Computed values

Rb2KTlI4 (P2/m), neutral I vacancy (next to 1 K, 3 Rb and 2 Tl), 32-atom cell, from the pure elements | SOGGA (remark: doubtful: it includes the strain energy of another functional's geometry) | formation energy E_f 3.32 eV
TiTa5C3 (#146), neutral Ti monovacancy, 36-atom cell, from the pure elements | DFT-PBEsol | formation energy E_f 5.58 eV
Rh2Pt (#62), neutral Rh-on-Pt antisite defect, 24-atom cell, Rh-rich | DFT-HSE06 (remark: doubtful: it includes the strain energy of another functional's geometry) | formation energy E_f 0.00 eV
4H-silicon carbide (#186), neutral Co at an interstitial site, 72-atom cell, from the pure elements | DFT (LDA) (remark: doubtful: it includes the strain energy of another functional's geometry) | formation energy E_f 4.26 eV
Zr4PdAg (#123), neutral Pd-on-Zr antisite defect (13-fold site), 24-atom cell, from the pure elements | optB88-vdW (remark: doubtful: it includes the strain energy of another functional's geometry) | formation energy E_f 0.40 eV
YCoAl5 (#123), neutral Al-on-Co antisite defect, 28-atom cell, from the pure elements | DFT-r2SCAN | formation energy E_f 2.42 eV
Y6In2O (#225), neutral In monovacancy, 36-atom cell, from the pure elements | DFT-HSE06 (remark: doubtful: it includes the strain energy of another functional's geometry) | formation energy E_f 3.91 eV
Cd4SnS3Te2 (#8), neutral Te monovacancy (next to 3 Cd and 3 Sn), 30-atom cell, from the pure elements | DFT-PBEsol | formation energy E_f 1.26 eV
RuAuZn2 (#123), neutral Au-on-Zn antisite defect, 32-atom cell, from the pure elements | DFT-r2SCAN | formation energy E_f 1.43 eV
Ag2CdGeS4 (#121), neutral S monovacancy, 32-atom cell, from the pure elements | r2SCAN+SOC (remark: doubtful: it includes the strain energy of another functional's geometry) | formation energy E_f 2.02 eV
CaFeIrP2 (I-4m2), neutral P vacancy, 25-atom cell, from the pure elements | PET-OMat-S (machine-learned potential) | formation energy E_f 2.38 eV
Rb2PdF3Cl (#38), neutral native Pd interstitial, 28-atom cell, from the pure elements | DFT-HSE06 (remark: doubtful: it includes the strain energy of another functional's geometry) | formation energy E_f 1.51 eV
TiMo7 (P4/mmm), neutral Ti vacancy, 32-atom cell, Mo-rich | DFT-r2SCAN | formation energy E_f 3.56 eV
In4NP2As (#6), neutral As-on-N antisite defect, 32-atom cell, from the pure elements | MACE-MPA-0 (machine-learned potential) | formation energy E_f -1.27 eV
In2Ga2P3As (#6), neutral P-on-As antisite defect (next to 1 Ga and 3 In), 32-atom cell, from the pure elements | DFT (LDA) (remark: doubtful: it includes the strain energy of another functional's geometry) | formation energy E_f -0.08 eV
NaHgBiF6 (#143), neutral F monovacancy (next to 2 Bi, 8 F, 1 Hg and 1 Na), 27-atom cell, from the pure elements | SevenNet-0+D3(BJ) (machine-learned potential) | formation energy E_f 2.67 eV
TiMoSi (#62), neutral Mo-on-Ti antisite defect, 24-atom cell, from the pure elements | SevenNet-0 (machine-learned potential) | formation energy E_f 1.01 eV
Ag9BS6 (#1), neutral Ag monovacancy (site 9 of 9), 32-atom cell, from the pure elements | DFT-HSE06 (remark: doubtful: it includes the strain energy of another functional's geometry) | formation energy E_f 0.78 eV
Zr3Ni4Bi2Sb2 (Fmm2), neutral Zr vacancy (site 1 of 2), 33-atom cell, from the pure elements | DFT-r2SCAN | formation energy E_f 4.12 eV
HfSnSSe3, neutral S-on-Sn antisite defect in a sheet, 24-atom cell, from the pure elements | DFT-PBEsol | formation energy E_f 1.85 eV
Hf2Ta3VC6 (#156), neutral C monovacancy (site 2 of 6), 48-atom cell, from the pure elements | DFT-r2SCAN | formation energy E_f 1.43 eV
GaAl6N3P4 (#160), neutral N monovacancy (next to 3 Al and 1 Ga), 42-atom cell, from the pure elements | SCAN (remark: doubtful: it includes the strain energy of another functional's geometry) | formation energy E_f 3.40 eV
Ba2CaYTe4 (#10), neutral Te monovacancy (next to 3 Ba, 2 Ca and 1 Y), 32-atom cell, from the pure elements | r2SCAN+SOC (remark: doubtful: it includes the strain energy of another functional's geometry) | formation energy E_f 4.60 eV
RbLiCd3O4 (#8), neutral Li-on-Cd antisite defect (site 3 of 3), 27-atom cell, from the pure elements | DFT-HSE06 (remark: doubtful: it includes the strain energy of another functional's geometry) | formation energy E_f 0.40 eV